formula, symmetry, case, theory, remark, result
CaMgYZn, P4mm, -, hybrid DFT (HSE06), -, D(E) averaged from about 0.2 eV below to about 0.2 eV above E_F 0.629 states/eV per atom; mean carrier speed at the Fermi energy 3.932 10⁵ m/s
Co₅Ru₂, -, "(0001)-oriented slab, ~14 Å thick ({111} of the parent cubic lattice), outermost Ru replaced by Cu", MS1, -, D(E) averaged from about 0.2 eV below to about 0.2 eV above E_F 0.686 states/eV per atom; spin polarisation near the Fermi level -53.72 %; highest spin moment of any atom 1.791 Bohr magnetons
monoclinic CrTiHf₂C₄, C2/m, -, hybrid DFT (HSE06), -, D(E) averaged from about 0.2 eV below to about 0.2 eV above E_F 0.171 states/eV per atom; spin polarisation near the Fermi level 45.96 %; highest spin moment of any atom 2.147 Bohr magnetons
tetragonal Al₅Ta₄, I4/mmm, "(110) facet, film 12.5 angstroms in thickness", r2SCAN+SOC, -, D(E) averaged from about 0.2 eV below to about 0.2 eV above E_F 0.418 states/eV per atom
tetragonal RhBaB, P4/nmm, -, DFT-PBEsol, -, D(E) averaged from about 0.2 eV below to about 0.2 eV above E_F 0.642 states/eV per atom; Hill-averaged shear modulus G_H 19.71 GPa; VRH Young's modulus 50.62 GPa; elastic stiffness c11 136.2 GPa; elastic stiffness c12 44.99 GPa; elastic stiffness c13 7.86 GPa
TiNi2Cu, P4/mmm, "(110) surface, 10.7 Å film", HSE12, -, D(E) averaged from about 0.2 eV below to about 0.2 eV above E_F 0.279 states/eV per atom
monoclinic Sn₃CuNi₃, Cm, "(010) facet, film 4.0 angstroms in thickness", DFT (r2SCAN), -, D(E) averaged from about 0.2 eV below to about 0.2 eV above E_F 0.855 states/eV per atom
SrMgTiPt2, I-4m2, -, DFT (r2SCAN), -, D(E) averaged from about 0.2 eV below to about 0.2 eV above E_F 0.794 states/eV per atom
HfTiNi2, R-3m, "(11-20) surface, 6.2 Å film", MGGAC, -, D(E) averaged from about 0.2 eV below to about 0.2 eV above E_F 0.980 states/eV per atom
hexagonal Ni₂W, P6/mmm, "(101̄0) facet, film 7.0 angstroms in thickness", hybrid DFT (HSE06), -, D(E) averaged from about 0.2 eV below to about 0.2 eV above E_F 0.696 states/eV per atom
Ti6Sn2O, Fm-3m, "(111) surface, 4.8 Å film", hybrid DFT (HSE06), -, D(E) averaged from about 0.2 eV below to about 0.2 eV above E_F 0.663 states/eV per atom
orthorhombic diniobium carbide (Nb₂C), Pnma, "(010) facet, film 7.7 angstroms in thickness", DFT (r2SCAN), -, D(E) averaged from about 0.2 eV below to about 0.2 eV above E_F 0.632 states/eV per atom
orthorhombic AgPtLa₂Mg₄, Amm2, "(110) facet, film 9.7 angstroms in thickness", HSEsol, -, D(E) averaged from about 0.2 eV below to about 0.2 eV above E_F 0.593 states/eV per atom
orthorhombic NiSbAs, Pmn2₁, "(100) facet, film 9.3 angstroms in thickness", DFT-PBEsol, -, D(E) averaged from about 0.2 eV below to about 0.2 eV above E_F 0.470 states/eV per atom
orthorhombic Pt₂KCsO₄, Amm2, "(010) facet, film 7.6 angstroms in thickness", DFT (r2SCAN), -, D(E) averaged from about 0.2 eV below to about 0.2 eV above E_F 0.526 states/eV per atom
hexagonal CuAu₂, P6̄2m, -, vdW-DF-C09, -, D(E) averaged from about 0.2 eV below to about 0.2 eV above E_F 0.282 states/eV per atom
tetragonal InFeHf₂, P4/mmm, -, DFT-PBEsol, -, D(E) averaged from about 0.2 eV below to about 0.2 eV above E_F 0.971 states/eV per atom
hexagonal In₃Cu₂Y₃, P6̄2m, "(101̄0) facet, film 6.5 angstroms in thickness", DFT-PBEsol, doubtful, D(E) averaged from about 0.2 eV below to about 0.2 eV above E_F 1.057 states/eV per atom
monoclinic Mo₄V, C2/m, "(001) facet, film 8.0 angstroms in thickness", DFT (r2SCAN), -, D(E) averaged from about 0.2 eV below to about 0.2 eV above E_F 0.752 states/eV per atom
tetragonal Rh₃Si, I4/mcm, "(101) facet, film 10.8 angstroms in thickness", hybrid DFT (HSE06), -, D(E) averaged from about 0.2 eV below to about 0.2 eV above E_F 0.559 states/eV per atom
In2Te, P-3m1, "(0001) surface, 11.0 Å film", r2SCAN+SOC, -, D(E) averaged from about 0.2 eV below to about 0.2 eV above E_F 0.398 states/eV per atom
hexagonal In₃Ti₃Sc, P6₃/m, "(101̄0) facet, film 14.2 angstroms in thickness", hybrid DFT (HSE06), -, D(E) averaged from about 0.2 eV below to about 0.2 eV above E_F 0.617 states/eV per atom
monoclinic FeSc₅, C2/m, "(100) facet, film 10.2 angstroms in thickness", DFT-PBEsol, -, D(E) averaged from about 0.2 eV below to about 0.2 eV above E_F 1.355 states/eV per atom
hexagonal VCaGe₃, P6₃/mmc, "(112̄0) facet, film 6.1 angstroms in thickness", DFT-PBEsol, -, D(E) averaged from about 0.2 eV below to about 0.2 eV above E_F 0.752 states/eV per atom